Simulation summary

At the HSE06 level, SrS3O9 (C2, no. 5) shows a magnetic moment per atom of 0.00 μB per atom.